First-principles data

At the RPBE//rev-vdW-DF2 level, RuH₂(PF₃)₄* → RuH(PF₃)₄* + H* on Al-terminated RuAl(100) with 14.9 Al/nm² preadsorbed (1.61 nm² cell) (remark: the layer is metastable; the reactant is unbound in this method, so this means little) shows an ETS − EIS, with the adsorbed reactant as initial state of 0.24 eV. At the r²SCAN+rVV10//rev-vdW-DF2 level, CH₂CHCH₂* → CH₂CCH₂* + H* on Ni-precovered, Si-terminated NiSi₂(111) (15.6 Ni/nm²) (1.15 nm² cell) (remark: the same calculation in rev-vdW-DF2 missed its lab check on clean surfaces' barriers) shows an ETS − EIS, with the adsorbed reactant as initial state of 0.99 eV, a reverse barrier referenced to the products adsorbed separately of 0.13 eV and a change in transition-state energy from the clean surface, with both energies relative to the gas of -0.14 eV. At the RPBE//rev-vdW-DF2 level, the loss of one H atom from adsorbed NH₂N to the Ir(100) surface, leaving NHN* and H* shows an ETS − EIS, with the adsorbed reactant as initial state of 0.90 eV. According to optB88-vdW//rev-vdW-DF2, the reaction CoCp(CO)2* → Co(CO)2* + (Cp)* on Si-terminated CoSi2(111) precovered with 6.1 Co per nm² (1.49 nm² cell) (remark: the same calculation in rev-vdW-DF2 missed its lab check on clean surfaces' barriers; an adsorbed state may be short-lived; it may split as it lands; DFT didn't follow the whole path) has an ETS − EIS, with the adsorbed reactant as initial state of 0.88 eV. At the rev-vdW-DF2 level, *N₂H₄ → *NH₂NH + *H on CO*-precovered Rh(111), 9.9 CO* nm⁻² (1.01 nm² cell) (remark: this method missed its lab check on clean surfaces' barriers) shows an ETS − EIS, with the adsorbed reactant as initial state of 1.43 eV, a reverse barrier referenced to the products adsorbed separately of 1.01 eV and a change in transition-state energy from the clean surface, with both energies relative to the gas of 0.08 eV. According to r²SCAN+rVV10//rev-vdW-DF2, the reaction MoO2(acac)2* → MoO2(acac)* + acac* on Mo(110) precovered with 24.0 B per nm² (1.75 nm² cell, acac: acetylacetonate) (remark: the same calculation in rev-vdW-DF2 missed its lab check on clean surfaces' barriers; a ligand has nearly left the adsorbed molecule; the search may have missed a lower arrangement of the layer; the saddle is mainly another motion than the bond's breaking) has an ETS − EIS, with the adsorbed reactant as initial state of 1.21 eV. At the r²SCAN+rVV10//rev-vdW-DF2 level, the reaction Al(CH3)3* → Al(CH3)2* + CH3* on Al-terminated Al3Ta(110) precovered with 17.2 Al per nm² (1.4 nm² cell) (remark: the same calculation in rev-vdW-DF2 missed its lab check on clean surfaces' barriers; the surface itself rearranges) shows an ETS − EIS, with the adsorbed reactant as initial state of 0.31 eV, a reverse barrier referenced to the products adsorbed separately of 0.31 eV and a transition-state energy relative to the gas-phase reactant of -0.41 eV. At the optB88-vdW//rev-vdW-DF2 level, the reaction SiH2I2* → SiH2I* + I* on Si/Ti-terminated Ti5Si3(0001) (remark: the same calculation in rev-vdW-DF2 missed its lab check; the program warned about an electronic state; an adsorbate has partly split; it probably has a faster way to split) shows an ETS − EIS, with the adsorbed reactant as initial state of 0.30 eV. At the RPBE//rev-vdW-DF2 level, the reaction AlH3(N(CH3)3)* → AlH3* + N(CH3)3* on Al-terminated γ-TiAl(110) precovered with 8.8 Cl per nm² (1.37 nm² cell) (remark: the surface itself rearranges; the layer rearranges into a lower form than its reference; an adsorbed state may be short-lived; it may split as it lands; the layer has a lower arrangement that the search missed; counts from the reactant's rearranged layer; the search may have missed a lower arrangement of the layer; may include a further rebuilding of the surface; the layer is metastable; only an estimate, as no saddle converged) shows an ETS − EIS, with the adsorbed reactant as initial state of 0.98 eV. At the rev-vdW-DF2 level, the reaction Mo((CH3)3CN)2(N(CH3)2)2* → Mo((CH3)3CN)(N(CH3)2)2* + (CH3)3CN* on Si-terminated tetragonal MoSi2(112) precovered with 3.6 I per nm² (1.65 nm² cell) (remark: this method missed its lab check on clean surfaces' barriers; the surface itself rearranges) shows an ETS − EIS, with the adsorbed reactant as initial state of 2.29 eV and a transition-state energy relative to the gas-phase reactant of -0.35 eV. At the RPBE//rev-vdW-DF2 level, the reaction Al(CH2CHCH2)* → Al* + CH2CHCH2* on Al-terminated Ni2Al3(10-11) shows an ETS − EIS, with the adsorbed reactant as initial state of 0.74 eV. According to optB88-vdW//rev-vdW-DF2, the surface step (CH₃)₂NNH₂* → N(CH₃)₂* + NH₂* on Ru (0001) precovered by 1.9 (Cp) per nm² (1.59 nm² cell) (remark: the same calculation in rev-vdW-DF2 missed its lab check on clean surfaces' barriers) has an ETS − EIS, with the adsorbed reactant as initial state of 0.32 eV. According to rev-vdW-DF2, the surface reaction cyclo[CH₂CHCHCHCHCH](ads) → C₆H₆(ads) + H(ads) on Pt(111) (remark: this method missed its lab check) has an ETS − EIS, with the adsorbed reactant as initial state of 0.70 eV. At the r²SCAN+rVV10//rev-vdW-DF2 level, the NiSi(010) surface step CH₃C(CH₂)NCHCH(ad) → CH₂C(CH₂)NCHCH(ad) + H(ad) (Ni/Si-terminated, cell edges b < a < c) (remark: the same calculation in rev-vdW-DF2 missed its lab check) shows an ETS − EIS, with the adsorbed reactant as initial state of 0.77 eV. According to RPBE//rev-vdW-DF2, the reaction SiH3Cl* → SiH3* + Cl* on Si-terminated IrSi(011) (axes b < a < c) precovered with 2.5 CH2CHCH2 per nm² (1.57 nm² cell) (remark: the saddle has no imaginary mode on a rigid slab; the layer rearranges into a higher form than its reference, and a lower one may exist; the saddle is mainly another motion than the bond's breaking; further bonds break past the saddle; the reactant is unbound in this method, so this means little) has an ETS − EIS, with the adsorbed reactant as initial state of 0.96 eV. At the r²SCAN+rVV10//rev-vdW-DF2 level, SiH₃(ads) → SiH₂(ads) + H(ads) on C54-TiSi₂(131) (Si/Ti termination, a < b < c) (remark: the same calculation in rev-vdW-DF2 missed its lab check) shows an ETS − EIS, with the adsorbed reactant as initial state of 0.40 eV. At the rev-vdW-DF2 level, the reaction AlH2(EtCp)* → AlH(EtCp)* + H* on Al/Co-terminated CoAl(110) (remark: this method missed its lab check; an adsorbate's ring lies on the surface, and has nearly left its metal) shows an ETS − EIS, with the adsorbed reactant as initial state of 0.05 eV. At the r²SCAN+rVV10//rev-vdW-DF2 level, the reaction cyclo[CH(SiCl)CHCHCHCH]* → cyclo[CH(Si)CHCHCHCH]* + Cl* on Si-terminated Mo5Si3(110) (remark: the same calculation in rev-vdW-DF2 missed its lab check) shows an ETS − EIS, with the adsorbed reactant as initial state of 1.01 eV. At the rev-vdW-DF2 level, the ligand dissociation step Al(CH₃CH(CH₂)CH₃)(CH₂CHCH₂)_ads → Al(CH₂CHCH₂)_ads + CH₃CH(CH₂)CH₃_ads on the Al-terminated NiAl(100) slab (remark: this method missed its lab check) shows an ETS − EIS, with the adsorbed reactant as initial state of 1.01 eV. At the r²SCAN+rVV10//rev-vdW-DF2 level, the reaction SiH3N(CH3)2* → SiH2N(CH3)2* + H* on Si-terminated PtSi(011) (axes b < a < c) precovered with 3.8 CH3 per nm² (1.58 nm² cell) (remark: the same calculation in rev-vdW-DF2 missed its lab check on clean surfaces' barriers) shows an ETS − EIS, with the adsorbed reactant as initial state of 0.39 eV and a change in transition-state energy from the clean surface, with both energies relative to the gas of 0.44 eV. According to rev-vdW-DF2, the reaction Zr(CH3)Cp2* → ZrCp2* + CH3* on Al-terminated D023-ZrAl3(110) (remark: this method missed its lab check) has an ETS − EIS, with the adsorbed reactant as initial state of 0.48 eV. According to RPBE//rev-vdW-DF2, the surface reaction CHOH* → CH* + OH* on θ-phase CuAl₂(101) (Al/Cu termination) has an ETS − EIS, with the adsorbed reactant as initial state of 0.33 eV. According to r²SCAN+rVV10//rev-vdW-DF2, the elementary step C₂H₂* → CHC* + H* on RuSi(110) (CsCl structure, Ru/Si termination) precovered with 14.4 Si nm⁻² (0.97 nm² cell) (remark: the same calculation in rev-vdW-DF2 missed its lab check on clean surfaces' barriers; the surface itself rearranges; an adsorbed state may be short-lived; the barrier may be too high, as the path starts above the reactants' lowest state; the barrier may be too low, as DFT didn't follow the whole path) has an ETS − EIS, with the adsorbed reactant as initial state of 1.96 eV. According to rev-vdW-DF2, the reaction IrCl* → Ir* + Cl* on Al/Ir-terminated IrAl(110) precovered with 6.8 Al(CH3) per nm² (1.02 nm² cell) (remark: this method missed its lab check on clean surfaces' barriers; only an estimate, as no saddle converged) has an ETS − EIS, with the adsorbed reactant as initial state of 1.98 eV and a change in transition-state energy from the clean surface, with both energies relative to the gas of -0.61 eV. At the rev-vdW-DF2 level, the elementary step BH₂N(C(CH₃)(NCH₃))(CH₃)* → BH₂* + Me-amd* on the (0001) surface of cobalt (Me-amd: N,N'-dimethylacetamidinate) (remark: this method missed its lab check; a lower, chelated state may have been missed) shows an ETS − EIS, with the adsorbed reactant as initial state of 0.86 eV. At the RPBE//rev-vdW-DF2 level, the dissociation of adsorbed AlH(CH₃)₂ into adsorbed AlH(CH₃) and CH₃ on the Al/Rh-terminated RhAl(110) surface bearing 3.0 CH₂CHCH₂ per nm² (1.01 nm² cell) (remark: the saddle has no imaginary mode on a rigid slab) shows an ETS − EIS, with the adsorbed reactant as initial state of 1.14 eV, a reverse barrier referenced to the products adsorbed separately of 1.19 eV and a transition-state energy relative to the gas-phase reactant of -0.10 eV. At the r²SCAN+rVV10//rev-vdW-DF2 level, the reaction Co(tmeda)Cl2* → CoCl2* + tmeda* on Co/Si-terminated CoSi(100) precovered with 10.2 H per nm² (1.56 nm² cell, tmeda: tetramethylethylenediamine) (remark: the same calculation in rev-vdW-DF2 missed its lab check on clean surfaces' barriers; the barrier may be too high, as the path starts above the reactants' lowest state; the energy of spin polarization is rev-vdW-DF2's; only an estimate, as no saddle converged; the slab's lower magnetic state isn't used) shows an ETS − EIS, with the adsorbed reactant as initial state of 1.10 eV and a transition-state energy relative to the gas-phase reactant of 0.29 eV. At the RPBE//rev-vdW-DF2 level, MoOCl₄* → MoCl₄* + O* on Si-terminated Mo₃Si(110) with 8.9 Si/nm² preadsorbed (1.35 nm² cell) (remark: an adsorbed state may be short-lived; it may split as it lands; the surface itself rearranges; only an estimate, as no saddle converged) shows an ETS − EIS, with the adsorbed reactant as initial state of 0.89 eV. According to optB88-vdW//rev-vdW-DF2, SiF₂* scission to SiF* + F* on Si-terminated ZrSi₂ (021) (axis convention c < a < b) (remark: the same calculation in rev-vdW-DF2 missed its lab check; the barrier may be too low, as DFT didn't follow the whole path) has an ETS − EIS, with the adsorbed reactant as initial state of 0.65 eV and a transition-state energy relative to the gas-phase reactant of -1.38 eV. At the optB88-vdW//rev-vdW-DF2 level, the reaction Al(CH₃CH(CH₂)CH₃)3I* → Al(CH₃CH(CH₂)CH₃)3* + I* on Al/Cu-terminated η2-CuAl(001) (axes b < c < a) (remark: the same calculation in rev-vdW-DF2 missed its lab check) shows an ETS − EIS, with the adsorbed reactant as initial state of 0.18 eV. At the RPBE//rev-vdW-DF2 level, the reaction HfCp2(NH)Cl* → HfCp2NCl* + H* on Hf/N-terminated HfN(100) (remark: the barrier may be too low, as DFT didn't follow the whole path; the barrier may be far too high, as the path may not begin at the reactant's lowest pose) shows an ETS − EIS, with the adsorbed reactant as initial state of 1.10 eV. At the rev-vdW-DF2 level, N(CH₃)₂* + SiF₃* formation from SiF₃N(CH₃)₂* on the (210) plane of HfSi with a terminating Si layer (unit cell edges b < c < a) (remark: this method missed its lab check; DFT didn't follow the whole path) shows an ETS − EIS, with the adsorbed reactant as initial state of 0.46 eV and a transition-state energy relative to the gas-phase reactant of -0.45 eV.